1. ordered SrS0.25Se0.75 (P4/mmm): HSEsol calculated Eg^dir 3.034 eV
2. ordered AlP0.5Sb0.5 (R3m): SOGGA11-X calculated Eg^dir 2.728 eV
3. O2 Rb1 Sc1 (P63/mmc), +1% [1-100] uniaxial strain: WC calculated Eg^dir 3.821 eV
4. Cu1 P2 Te2 Tl3 (P-4m2), at the lattice parameters of CuIn3P2Te2: HSE06 (remark: doubtful: the k-points may have missed a band edge, or a crossing of bands) calculated Eg^dir 0.151 eV
5. O4 Rb1 Se1 (P-1): r2SCAN (remark: doubtful: it relaxed to a cell whose proportions differ from the given one's by over 8%) calculated Eg^dir 4.206 eV
6. K2 Nb1 O6 Ta1 (Imm2): DD-r2SCANH+SOC calculated Eg^dir 4.078 eV
7. ScYN2 (P-3m1): SCAN calculated Eg^dir 1.041 eV
8. Cd1 Se6 Sn5 (C2/m), at the lattice parameters of Sn5GeSe6: optB88-vdW (remark: doubtful: the gap is so narrow that the bands may be crossed or inverted) calculated Eg^dir 0.157 eV
9. kesterite-type Cu2ZnSnSe4, under +4.5% shear between [110] and [001]: HISS calculated Eg^dir 1.331 eV, total energy per atom referenced to zero strain 5.857 meV atom⁻¹, shear stress component 1.800 GPa [lab value: unstrained Cu2ZnSnSe4 (I-4): band gap 0.96 eV (300 K, direct, optical absorption)]
10. Ba2 Cu1 Li1 P2 (P-6m2): r2SCAN calculated Eg^dir 0.860 eV
11. ordered MgSe0.5Te0.5 (P4/mmm): PBEsol calculated Eg^dir 0.934 eV
12. Al1 Cs1 H6 Na1 Rb1 (F-43m): HISS calculated Eg^dir 4.184 eV